With r2SCAN+rVV10, we obtain for polar orthorhombic ZrO2 (space group 29) with cation-site Lu at 6.25% and compensating O vacancies on 1.56% of the O sublattice (clamped to the polar phase's (111) plane at 0% biaxial strain, in its own lowest orientation, one quasi-random Zr30Lu2O63 cell) (remark: not checked against measurements) an energy relative to the polar Pca21 film of 0.0 meV per formula unit.
Calculations on the reaction O(g) → O(surface) on 4H-SiC(000-1) slab whose top C atoms each carry one H, after adsorbing 2.0 O per nm² (0.98 nm² cell) with r2SCAN+rVV10 (remark: this method missed its lab check on metals; a rebuilt layer, which a real surface needn't reach; on the hexagonally stacked one of this polytype's two terraces) yield a mean reaction energy (from zero up to this coverage) of -4.95 eV.
Calculations on N interstitial near the SiO2/Si3N4 interface (1.7 Å into the amorphous SiO2 from interface 1, bonded to 3 Si at charge +1, bonded to 2 Si at charge -3) with HSE06 hybrid DFT (remark: one site in one model; includes a wider rearrangement of the stack; the defect moves or rebonds away from this site; not converged with the cell's size; its depth differs with its charge; this method missed its lab check; includes rebonding) yield a mass-weighted displacement ΔQ between the charge states (-1/-3) of 12.9 amu^½ Å.
Calculations on a substitutional K impurity at the Ti site in cubic SrTiO3 (Pm-3m, #221) with DD-RSH-CAM yield a transition level above valence band (-1/-3) of 1.91 eV and a transition level below conduction band (-1/-3) of 2.36 eV.
With DFT-LDA, we obtain for wurtzite AlN co-doped with Zn (8.33% of cation sites) and Hf (8.33% of cation sites) ((0001) film at +1% biaxial strain, one quasi-random Al40Zn4Hf4N48 cell, uniform polarization reversal through the layered hexagonal structure) (remark: not checked against measurements) a switching barrier of 262.5 meV per formula unit, an energy of the reversed state relative to the start, with the dopants left in place of 0.0 meV per formula unit and a spontaneous polarization (half the charge switched along c) of 120.8 μC/cm².
With PBEsol on HSE06 geometries, we obtain for Sr on Zr's site next to Ta on Zr's site in monoclinic ZrO2 (P21/c) (charge -2, spin 1/2, about C1 symmetry, nucleus: Zr with 7 O at 1.99 to 2.32 Å, 3.92 Å from the atom with the most spin) (remark: hardly checked against measurements for such a metal; the isotropic part is numerically unsure by about 3 MHz; the isotropic part lacks core polarization) an isotropic ⁹¹Zr hyperfine coupling a of 9.21 MHz.
With RPBE//rev-vdW-DF2, we obtain for the elementary step Al(CH3)BrCl* → Al(CH3)Br* + Cl* on D0₂₃-type ZrAl3(110) with Al termination an activation barrier from the adsorbed reactant of 0.13 eV and an energy of the transition state relative to the gas-phase reactant of -1.01 eV.
Calculations on a neutral As atom on C's site in H-covered diamond(001)-2×1 (1.01 nm² cell) with r2SCAN+rVV10 (remark: this method missed its lab check; a carrier lies partly on the slab's underside; its electronic state is in doubt; may include the trapping of the dopant's carrier) yield a segregation energy from the ninth atomic layer to the third atomic layer (between the dimer rows) (negative if favourable) of -2.26 eV, a segregation energy from the ninth atomic layer to the third atomic layer (under a dimer row) (negative if favourable) of 0.25 eV, a segregation energy from the ninth atomic layer to the fourth atomic layer (between the dimer rows) (negative if favourable) of -1.29 eV, a segregation energy from the ninth atomic layer to the fourth atomic layer (under a dimer row) (negative if favourable) of 0.69 eV and a segregation energy from the ninth atomic layer to the sixth atomic layer (negative if favourable) of -0.05 eV.
With r2SCAN meta-GGA, we obtain for an O vacancy with added 2 H near the interface of amorphous ZrO2 on amorphous Al2O3 (0.1 Å into the amorphous Al2O3 from interface 1) (remark: one site in one model; the defect moves or rebonds away from this site; a lower structure may be missing; the passivant doesn't stay bonded at the defect; its depth differs with its charge; not checked against measurements) a binding energy (positive if bound) relative to 2 separate atoms of interstitial H 5.8 Å into the amorphous ZrO2 (Fermi level at the VBM of amorphous ZrO2) of -1.65 eV and a binding energy (positive if bound) relative to 2 separate atoms of interstitial H 5.8 Å into the amorphous ZrO2 (Fermi level at mid-gap of amorphous ZrO2) of -1.65 eV.
Calculations on randomly placed F atoms on Si sites in NiSi (Pnma) (6.2 per 100 lattice sites, or 12% of the Si sites) with DFT (PBEsol) (remark: many defects may have changed form on relaxing; a cell changed shape, which a film might not allow) yield a density of states at the Fermi level of 0.32 states/(eV atom).
With HSE06 on r2SCAN geometries, we obtain for an In atom (bonded to 6 O; 3.94 Å from the defect) at interstitial H (charge -1; as a hydroxyl; nearest metals In at 2.5 Å, In at 2.6 Å, In at 2.7 Å, In at 2.9 Å and In at 3.0 Å) in amorphous-phase In2O3 (remark: such values missed their lab check, which had only other elements; a learned potential made the glass; it may ionize in a larger cell; metals trap two of the electrons, and in HSE06 such forms are almost never as stable as charge +1; the sign means little, as η is near 1) a quadrupole coupling C_Q of ¹¹⁵In of -150 MHz.
With ωB97M-V/C-PCM//B3LYP-D4, we obtain for the aqueous cleavage of the In-As bond of In(OH)2(H2O)-AsH2 (a cluster model of InAs) by water (2 further explicit waters, in pure water, hydrolysis) (remark: this method missed its lab check; the metal has fewer neighbors than in many solids, so may react far more easily than its film; the metal may hold too few waters; ωB97M-V's barriers on metals are below measured ones) a Gibbs energy barrier at 25 °C (largest rise from the reactants or any minimum reached first) of 123.2 kJ/mol and a log10 of the Eyring rate per bond in s⁻¹ (25 °C, in pure water) of -8.8.
With DD-PBE0 on HSE06 geometries, we obtain for a substitutional Ru impurity at the Al site in AlN (charge -1, spin 1, about C3v symmetry, nucleus: Al with 4 N at 1.85 to 1.92 Å, 2.92 Å from the atom with the most spin, mean of 3 alike) (remark: the ground state is unsure; the sign means little, as η is near 1) a quadrupole coupling eQVzz/h of ²⁷Al of -2.26 MHz.
Calculations on a C atom (in C6H19AlN3; bonded to 3 H and N; C-N 1.45 Å; one of 4 alike) of reacted Al(NMe2)3 (turned into C6H19AlN3 (with H from the slab, on O)) on (OH + H)/Si(100)-(2×1) (one pair per dimer, all OH on one side of the row) (coverage 0.85 per nm²) with r2SCAN ΔSCF on r2SCAN+rVV10 geometries (remark: not checked against measurements; the surface is metastable, as it has a lower form; other products may be lower) yield a core-level C 1s binding-energy shift (relative to C bonded to 3 H and N in gaseous Al(NMe2)3) of -0.81 eV, an initial-state part of the C 1s shift (relative to C bonded to 3 H and N in gaseous Al(NMe2)3) of 0.31 eV and a final-state (screening) part of the C 1s shift (relative to C bonded to 3 H and N in gaseous Al(NMe2)3) of -1.12 eV.
Calculations on the Mo-O bond cleavage of cluster MoO2(OH)-OMoO2OH (modelling MoO3) by aqueous oxalic acid (3 further explicit waters, etchant at 1 mol/L, a path on which the metal first binds the new group) with r2SCAN-D4/SMD//B3LYP-D4 (remark: this method missed its lab check; includes the metal's uptake of water; the metal may hold too few waters; forms with a further bridge, which can be much lower, were left out) yield a Gibbs energy of the reactant complex relative to the separated reactants (25 °C) of 6.3 kJ/mol, a Gibbs energy of the first transition state relative to the separated reactants (Mo-O forms, 25 °C) of 21.6 kJ/mol, a Gibbs energy of the first intermediate relative to the separated reactants (with the bond whole and a new group other than water on the metal, 25 °C) of -18.1 kJ/mol, a Gibbs energy of the second intermediate relative to the separated reactants (with the bond whole and a new group other than water on the metal, 25 °C) of -32.1 kJ/mol, a Gibbs energy of the third transition state relative to the separated reactants (Mo-O breaks, 25 °C) of 2.3 kJ/mol and a Gibbs energy of the product complex relative to the separated reactants (25 °C) of -14.1 kJ/mol.
With LAK on r2SCAN geometries, we obtain for an O atom (bonded to 2 In and 1 Ga; 2.70 Å from the defect) at interstitial H (charge -1; as H on metal; nearest metals Ga at 1.6 Å, Zn at 1.8 Å, Ga at 2.8 Å, Ga at 2.9 Å and In at 3.1 Å) in amorphous In-Ga-Zn oxide (In:Ga:Zn = 1:4:1) (remark: such values missed their lab check; a learned potential made the glass; usually not the lowest form at this charge; includes a lasting rearrangement of the glass) a quadrupole coupling C_Q of ¹⁷O of 4.80 MHz.